DFT results

MnRuPtNi9 [P4mm] by GGA-PBEsol → electronic density of states near the Fermi level (within about 0.4 eV) 1.496 states/eV per atom, spin polarization near EF -5.66 %, max. atomic spin moment ms 3.164 μB
Al3N2P [P3m1] by r²SCAN → electronic density of states near the Fermi level (within about 0.4 eV) 0.082 states/eV per atom
Mn2GaAl [Pmmm], spins alternating (100) planes by RPBE → electronic density of states near the Fermi level (within about 0.4 eV) 0.876 states/eV per atom, max. atomic spin moment ms 2.737 μB, energy referenced to the solution from a ferromagnetic initial guess 185.6 meV per Mn atom
Fe6Co5Ni [Cmmm] by LDA → electronic density of states near the Fermi level (within about 0.4 eV) 1.156 states/eV per atom, spin polarization near EF -68.49 %, max. atomic spin moment ms 2.644 μB
ordered W0.75Mo0.25 [P-1] by GGA-PBE → electronic density of states near the Fermi level (within about 0.4 eV) 0.519 states/eV per atom
Cu2SnS3 [Cm] by r²SCAN → electronic density of states near the Fermi level (within about 0.4 eV) 0.324 states/eV per atom
Ta5As6 [P63/mcm] by GGA-PBEsol → electronic density of states near the Fermi level (within about 0.4 eV) 0.467 states/eV per atom
HfCo5NiGe6 [Cmm2], P = 5 GPa by r²SCAN → electronic density of states near the Fermi level (within about 0.4 eV) 0.559 states/eV per atom, spin polarization near EF 3.49 %, max. atomic spin moment ms 0.537 μB
Na5LiSe6 [P-62m] by SCAN (remark: doubtful: the k-mesh, or the interpolation on it, may be too coarse) → electronic density of states near the Fermi level (within about 0.4 eV) 0.170 states/eV per atom
Mn3Co6Ga2Si [P-3m1] by GGA-PBE → electronic density of states near the Fermi level (within about 0.4 eV) 0.456 states/eV per atom, max. atomic spin moment ms 3.001 μB
TaSiC2 [Pm], -1.5% [001] uniaxial strain by r²SCAN → electronic density of states near the Fermi level (within about 0.4 eV) 0.313 states/eV per atom, energy relative to the unstrained structure 1.990 meV atom⁻¹, uniaxial tensile stress (negative in compression) -3.502 GPa
IrNi5Cu2Al8 [Cmmm], (001) plane strained biaxially by -1% by r²SCAN → electronic density of states near the Fermi level (within about 0.4 eV) 0.342 states/eV per atom, energy relative to the unstrained structure 2.745 meV atom⁻¹, half-trace of the in-plane stress tensor (compression negative) -3.703 GPa
ordered MoSe0.75Te1.25 [Pm], ε = +3% along [010], all other strain components zero by rVV10 (remark: doubtful: the average over energy may be far from the value at the Fermi level itself, and can even change the other way) → electronic density of states near the Fermi level (within about 0.4 eV) 0.379 states/eV per atom
Ru2Si [Pnma] by SCAN → electronic density of states near the Fermi level (within about 0.4 eV) 0.713 states/eV per atom
ordered TaW0.5Mo0.5Se4 [P3m1], (0001) plane strained biaxially by -3% by PBE+D3(BJ) → electronic density of states near the Fermi level (within about 0.4 eV) 0.392 states/eV per atom, energy relative to the unstrained structure 26.72 meV atom⁻¹, half-trace of the in-plane stress tensor (compression negative) -7.147 GPa
hexagonal Ta5Si3 [P63/mcm] by WC (remark: doubtful: the average over energy may be far from the value at the Fermi level itself, and can even change the other way) → electronic density of states near the Fermi level (within about 0.4 eV) 0.634 states/eV per atom